| compound | system | method | remark | Hf 4f7/2 core ionization energy (relative to the vacuum level of the surface with no adsorbate, calibrated using one experimental peak) [eV] |
|---|---|---|---|---|
| hydroxylated monoclinic HfO2 (-111) facet with 2.3 terminal OH and 2.3 μ-OH groups per nm² | surface Hf atom (bonded to 6 O, and to Cl of the adsorbate; 1.9 Å below the adsorbate-free surface's top heavy atom; one of 2 alike) beside intact adsorbed PCl3, at a coverage of 0.76/nm² | PBEsol ΔSCF on r2SCAN+rVV10 geometries | its lab check passed, but had no case like this; its calibration, in a metal, may not carry over; at best metastable, as a reacted form is lower; less sure for a transition metal in a compound | 21.12 |